According to r2SCAN, Mn2FePd6Zn in I-4m2, tetragonal has a mass density of 9.96 g/cc, a cohesive energy of the solid of 4.08 eV atom⁻¹ and an electronic DOS g(E_F) of 0.413 per eV per atom. At the r2SCAN0 level, RaBa2Cl6 in I4/mmm, tetragonal shows a computed band gap E_g of 7.72 eV. According to r2SCAN, Sc3Cu2Hg4 in P-6, hexagonal has a formation energy per atom of -0.34 eV atom⁻¹. According to r2SCAN, Na2CuFe3O8 in C2/m has a mass density of 4.22 g/cc. At the r2SCAN level, Ti2Ta3N6 in C2/m, monoclinic shows a cell volume per atom of 10.7 Å³ per atom. In the lab, H2O (P41212) shows a density of 1.16 g/cm³ (ice IX). In the lab, H2O (ice, P63/mmc) shows a cohesive energy of 977.22 kJ/mol (270 K, enthalpy of atomisation from thermochemical data). At the r2SCAN level, H2O (water) in P41212, tetragonal shows a mass density of 1.23 g/cc, an energy relative to competing phases of 6 meV atom⁻¹ and a cohesive energy of the solid of 3.54 eV atom⁻¹. According to r2SCAN, V3WMn8Al2Si2 in P4/mmm, tetragonal (remark: with spin-orbit coupling) has an energy relative to competing phases of 63 meV atom⁻¹. At the r2SCAN+D4 level, (HClO)(Cl2O) in P21, monoclinic shows a computed band gap E_g of 2.07 eV.